Pt4SSe7, V substituting for Pt (site 1 of 3) in a sheet, 1 in 8 by r²SCAN+rVV10 (remark: doubtful: it includes the strain energy of another functional's geometry) → ΔE_sub -0.92 eV
NiCoSi4 (space group P4/mmm), Ag at the Ni position, substituted fraction x = 1/4 by MACE-MPA-0 (machine-learned potential) → ΔE_sub 3.46 eV
trigonal NbLiO3(11-20), film 5.1 angstroms in thickness by DFT-PBEsol → mean nearest-neighbour distance 1.852 angstrom, film thickness (nucleus to nucleus) 4.715 angstrom, shortest nearest-neighbor distance 1.784 angstrom
Mo5W3N8 (space group Cm), neutral W-on-Mo antisite defect (site 3 of 3), 32-atom supercell by DFT-PBE → mean density of states in a window of roughly ±0.4 eV centred on EF 0.400 states/eV per atom
W(110), film 6.7 angstroms in thickness by DFT (LDA) → mean density of states in a window of roughly ±0.2 eV centred on EF 0.914 states/eV per atom
Ga3ScC3 (space group P63/mmc), neutral H at an interstitial site, 56-atom supercell by DFT-PBE → largest displacement of a host atom 0.138 angstrom
Nb3TaO8 (space group C2/m) by DFT-PBE → lattice parameter a 9.937 angstrom, lattice constant b 5.830 angstrom, c 4.964 angstrom, ρ 6.787 g cm⁻³, mean nearest-neighbour distance 2.028 angstrom, conventional-cell β 90.06 °
HfTiC2 (space group R-3m), P substituting for C, 1 in 14 by DFT-PBE → ΔE_sub 0.46 eV
NiPtGe2(010) (space group P21/m), film 3.6 angstroms in thickness by PBE+rVV10L → E_vac − EF 4.91 eV
Zn5S3Se2(11-20) (space group R3m), film 7.7 angstroms in thickness by DFT (LDA) → IP 6.13 eV
NbTaP2 (space group Cm) by DFT-r2SCAN → E_f -1.07 eV/atom
GeSiO4(010) (space group Cmmm), film 9.2 angstroms in thickness by HSE06@PBE → calculated VBM–CBM gap 3.75 eV
Ta4HfC5 (space group Immm), neutral Ta vacancy (site 2 of 2), 30-atom supercell, elemental reference states by DFT-r2SCAN (remark: doubtful: it includes the strain energy of another functional's geometry) → defect formation energy 4.56 eV
TiO2 (space group Fd-3m), Ga at the Ti position, substituted fraction x = 1/8 by DFT-r2SCAN → ΔE_sub 6.62 eV
zinc-blende ZnS (space group F-43m), (110) surface, 3.9 Å film by DFT (LDA) (remark: doubtful: it includes the strain energy of another functional's geometry) → E_surf 0.52 J m-2
W5Ta(100) (space group P2/m), film 8.2 angstroms in thickness by DFT (LDA) → mean density of states in a window of roughly ±0.2 eV centred on EF 0.836 states/eV per atom